| Compound | Case | Functional | Distance between O and the closest W atom [angstrom] |
|---|---|---|---|
| O in place of one Si atom 4.4 Å below the Si-terminated tetragonal WSi2(112) surface | O relaxes off the site | rev-vdW-DF2 | 2.21 |